First-principles data

Within GFN1-xTB (tight binding), Ga2PAs (Pmn2_1, #31) (+2% biaxial strain in (001), no Poisson relaxation) (remark: without LO-TO splitting) is found to have a highest Γ-point phonon frequency of 301 cm-1.
Within rev-vdW-DF2, YSc2In2N5 (Immm) (remark: doubtful) is found to have a CBM effective mass of 0.16 m_e.